Calculated properties

BaNi4Sb12 [Im-3, cubic]; r2SCAN meta-GGA; plasma frequency 3.83 eV; rms Fermi velocity 4.42 ×10⁵ m/s; resistivity times mean free path 16.4 ×10⁻¹⁶ Ω m²
Ni3Te2 [C2/m]; r²SCAN+rVV10; plasma frequency 4.66 eV; rms Fermi velocity 4.50 ×10⁵ m/s; resistivity times mean free path 10.5 ×10⁻¹⁶ Ω m²; lowest plasma frequency 3.43 eV; highest plasma frequency 5.19 eV; resistivity times mean free path along best axis 8.61 ×10⁻¹⁶ Ω m²
CaPt5P [P4/mmm, tetragonal]; r2SCAN meta-GGA; plasma frequency 4.41 eV; rms Fermi velocity 6.00 ×10⁵ m/s; resistivity times mean free path 17.1 ×10⁻¹⁶ Ω m²; lowest plasma frequency 4.10 eV; highest plasma frequency 4.55 eV; resistivity times mean free path along best axis 16.0 ×10⁻¹⁶ Ω m²
Sr2PdAgN [P4/mmm, tetragonal]; r2SCAN meta-GGA; plasma frequency 2.92 eV; rms Fermi velocity 4.64 ×10⁵ m/s; resistivity times mean free path 29.0 ×10⁻¹⁶ Ω m²; lowest plasma frequency 2.37 eV; highest plasma frequency 3.78 eV; resistivity times mean free path along best axis 18.2 ×10⁻¹⁶ Ω m²
AgSn2Se4 [I-4, tetragonal]; r²SCAN+rVV10; plasma frequency 2.42 eV; rms Fermi velocity 4.26 ×10⁵ m/s; resistivity times mean free path 37.4 ×10⁻¹⁶ Ω m²; lowest plasma frequency 0.62 eV; highest plasma frequency 2.94 eV; resistivity times mean free path along best axis 25.7 ×10⁻¹⁶ Ω m²
YNi12 [I4/mmm]; r2SCAN meta-GGA; plasma frequency 3.89 eV; rms Fermi velocity 2.09 ×10⁵ m/s; resistivity times mean free path 10.5 ×10⁻¹⁶ Ω m²; lowest plasma frequency 3.73 eV; highest plasma frequency 4.19 eV; resistivity times mean free path along best axis 9.19 ×10⁻¹⁶ Ω m²
Y5Zr [Cm, monoclinic]; r2SCAN meta-GGA; plasma frequency 1.82 eV; rms Fermi velocity 2.14 ×10⁵ m/s; resistivity times mean free path 33.6 ×10⁻¹⁶ Ω m²; lowest plasma frequency 1.29 eV; highest plasma frequency 2.47 eV; resistivity times mean free path along best axis 18.8 ×10⁻¹⁶ Ω m²
Mg2Pt2Zn3 [C2/m, monoclinic]; r2SCAN meta-GGA; plasma frequency 5.66 eV; rms Fermi velocity 9.06 ×10⁵ m/s; resistivity times mean free path 14.5 ×10⁻¹⁶ Ω m²; lowest plasma frequency 4.44 eV; highest plasma frequency 6.85 eV; resistivity times mean free path along best axis 10.3 ×10⁻¹⁶ Ω m²
CuAg4 [P4/nmm, tetragonal]; r2SCAN meta-GGA; plasma frequency 8.48 eV; rms Fermi velocity 12.9 ×10⁵ m/s; resistivity times mean free path 9.10 ×10⁻¹⁶ Ω m²; lowest plasma frequency 8.42 eV; highest plasma frequency 8.59 eV; resistivity times mean free path along best axis 8.97 ×10⁻¹⁶ Ω m²
Ti2RuB2 [P4/mbm, tetragonal]; r2SCAN meta-GGA; plasma frequency 2.20 eV; rms Fermi velocity 3.47 ×10⁵ m/s; resistivity times mean free path 41.5 ×10⁻¹⁶ Ω m²; lowest plasma frequency 1.86 eV; highest plasma frequency 2.74 eV; resistivity times mean free path along best axis 33.8 ×10⁻¹⁶ Ω m²
SnBi3 [R-3m, rhombohedral]; r²SCAN+rVV10; plasma frequency 4.51 eV; rms Fermi velocity 8.64 ×10⁵ m/s; resistivity times mean free path 22.5 ×10⁻¹⁶ Ω m²; lowest plasma frequency 4.22 eV; highest plasma frequency 4.65 eV; resistivity times mean free path along best axis 21.5 ×10⁻¹⁶ Ω m²
Ba4Zn4N [I4/mmm, tetragonal]; r2SCAN meta-GGA; plasma frequency 4.00 eV; rms Fermi velocity 5.00 ×10⁵ m/s; resistivity times mean free path 16.1 ×10⁻¹⁶ Ω m²; lowest plasma frequency 3.62 eV; highest plasma frequency 4.18 eV; resistivity times mean free path along best axis 15.3 ×10⁻¹⁶ Ω m²
Hf4Ni3Pd [Pmm2, orthorhombic]; r2SCAN meta-GGA; plasma frequency 3.51 eV; rms Fermi velocity 3.68 ×10⁵ m/s; resistivity times mean free path 15.7 ×10⁻¹⁶ Ω m²; lowest plasma frequency 3.30 eV; highest plasma frequency 3.88 eV; resistivity times mean free path along best axis 12.9 ×10⁻¹⁶ Ω m²
Mg5CuAu6 [Immm, orthorhombic]; r2SCAN meta-GGA; plasma frequency 7.68 eV; rms Fermi velocity 12.2 ×10⁵ m/s; resistivity times mean free path 10.6 ×10⁻¹⁶ Ω m²; lowest plasma frequency 7.33 eV; highest plasma frequency 8.03 eV; resistivity times mean free path along best axis 9.73 ×10⁻¹⁶ Ω m²
Cu2RuCl6 [R-3]; r²SCAN+rVV10; plasma frequency 1.08 eV; rms Fermi velocity 1.36 ×10⁵ m/s; resistivity times mean free path 61.9 ×10⁻¹⁶ Ω m²; lowest plasma frequency 0.56 eV; highest plasma frequency 1.26 eV; resistivity times mean free path along best axis 46.7 ×10⁻¹⁶ Ω m²
Zr3Si [I4/mmm, tetragonal]; r2SCAN meta-GGA; plasma frequency 4.16 eV; rms Fermi velocity 4.09 ×10⁵ m/s; resistivity times mean free path 12.9 ×10⁻¹⁶ Ω m²; lowest plasma frequency 3.51 eV; highest plasma frequency 4.45 eV; resistivity times mean free path along best axis 11.6 ×10⁻¹⁶ Ω m²
Ti3VIr2 [P-3m1, trigonal]; r2SCAN meta-GGA; plasma frequency 3.40 eV; rms Fermi velocity 3.22 ×10⁵ m/s; resistivity times mean free path 16.2 ×10⁻¹⁶ Ω m²; lowest plasma frequency 3.37 eV; highest plasma frequency 3.42 eV; resistivity times mean free path along best axis 15.5 ×10⁻¹⁶ Ω m²
Ba2AuGa7 [P-4m2, tetragonal]; r2SCAN meta-GGA; plasma frequency 4.40 eV; rms Fermi velocity 6.87 ×10⁵ m/s; resistivity times mean free path 18.5 ×10⁻¹⁶ Ω m²; lowest plasma frequency 2.83 eV; highest plasma frequency 5.01 eV; resistivity times mean free path along best axis 14.4 ×10⁻¹⁶ Ω m²
HfTiMoZn [P4mm, tetragonal]; r2SCAN meta-GGA; plasma frequency 4.50 eV; rms Fermi velocity 3.90 ×10⁵ m/s; resistivity times mean free path 10.0 ×10⁻¹⁶ Ω m²; lowest plasma frequency 3.67 eV; highest plasma frequency 4.85 eV; resistivity times mean free path along best axis 8.63 ×10⁻¹⁶ Ω m²
Co4In [I4/m, tetragonal]; r2SCAN meta-GGA; plasma frequency 6.45 eV; rms Fermi velocity 5.35 ×10⁵ m/s; resistivity times mean free path 9.07 ×10⁻¹⁶ Ω m²; lowest plasma frequency 6.37 eV; highest plasma frequency 6.60 eV; resistivity times mean free path along best axis 7.45 ×10⁻¹⁶ Ω m²
LiY2AlO [P4/mmm, tetragonal]; r2SCAN meta-GGA; plasma frequency 1.86 eV; rms Fermi velocity 3.99 ×10⁵ m/s; resistivity times mean free path 61.8 ×10⁻¹⁶ Ω m²; lowest plasma frequency 1.59 eV; highest plasma frequency 2.30 eV; resistivity times mean free path along best axis 45.1 ×10⁻¹⁶ Ω m²
Y4AlSe3 [Pm-3m, cubic]; r2SCAN meta-GGA; plasma frequency 3.30 eV; rms Fermi velocity 6.09 ×10⁵ m/s; resistivity times mean free path 30.3 ×10⁻¹⁶ Ω m²
MnPtIrO6 [P-31c, trigonal]; r²SCAN+U; plasma frequency 0.98 eV; rms Fermi velocity 1.23 ×10⁵ m/s; resistivity times mean free path 72.2 ×10⁻¹⁶ Ω m²; lowest plasma frequency 0.76 eV; highest plasma frequency 1.07 eV; resistivity times mean free path along best axis 65.0 ×10⁻¹⁶ Ω m²
CdPd3O4 [Pm-3n, cubic]; r2SCAN meta-GGA; plasma frequency 1.01 eV; rms Fermi velocity 1.81 ×10⁵ m/s; resistivity times mean free path 98.7 ×10⁻¹⁶ Ω m²
Y2Rh2Al [Immm, orthorhombic]; r2SCAN meta-GGA; plasma frequency 3.64 eV; rms Fermi velocity 4.52 ×10⁵ m/s; resistivity times mean free path 18.8 ×10⁻¹⁶ Ω m²; lowest plasma frequency 2.47 eV; highest plasma frequency 5.05 eV; resistivity times mean free path along best axis 11.3 ×10⁻¹⁶ Ω m²
ScPdSn [P-62m, hexagonal]; r2SCAN meta-GGA; plasma frequency 3.53 eV; rms Fermi velocity 3.99 ×10⁵ m/s; resistivity times mean free path 16.7 ×10⁻¹⁶ Ω m²; lowest plasma frequency 2.86 eV; highest plasma frequency 4.57 eV; resistivity times mean free path along best axis 10.9 ×10⁻¹⁶ Ω m²
HoRh [Pm-3m]; r2SCAN meta-GGA; plasma frequency 4.57 eV; rms Fermi velocity 5.97 ×10⁵ m/s; resistivity times mean free path 15.0 ×10⁻¹⁶ Ω m²
V4Mo3Cr2 [C2/m, monoclinic]; r2SCAN meta-GGA; plasma frequency 5.72 eV; rms Fermi velocity 5.08 ×10⁵ m/s; resistivity times mean free path 8.20 ×10⁻¹⁶ Ω m²; lowest plasma frequency 5.39 eV; highest plasma frequency 6.06 eV; resistivity times mean free path along best axis 7.36 ×10⁻¹⁶ Ω m²
ErAu [Pm-3m, cubic]; r2SCAN meta-GGA; plasma frequency 5.84 eV; rms Fermi velocity 7.95 ×10⁵ m/s; resistivity times mean free path 12.0 ×10⁻¹⁶ Ω m²
RhIr2Cu [C2/m, monoclinic]; r2SCAN meta-GGA; plasma frequency 6.09 eV; rms Fermi velocity 5.24 ×10⁵ m/s; resistivity times mean free path 7.82 ×10⁻¹⁶ Ω m²; lowest plasma frequency 3.55 eV; highest plasma frequency 7.41 eV; resistivity times mean free path along best axis 5.50 ×10⁻¹⁶ Ω m²
TiNbB3 [Cmcm, orthorhombic]; r2SCAN meta-GGA; plasma frequency 3.94 eV; rms Fermi velocity 6.30 ×10⁵ m/s; resistivity times mean free path 21.3 ×10⁻¹⁶ Ω m²; lowest plasma frequency 3.66 eV; highest plasma frequency 4.26 eV; resistivity times mean free path along best axis 18.5 ×10⁻¹⁶ Ω m²
Hf4MoIn3 [P4/mmm, tetragonal]; r2SCAN meta-GGA; plasma frequency 3.40 eV; rms Fermi velocity 3.57 ×10⁵ m/s; resistivity times mean free path 19.1 ×10⁻¹⁶ Ω m²; lowest plasma frequency 1.44 eV; highest plasma frequency 4.03 eV; resistivity times mean free path along best axis 13.8 ×10⁻¹⁶ Ω m²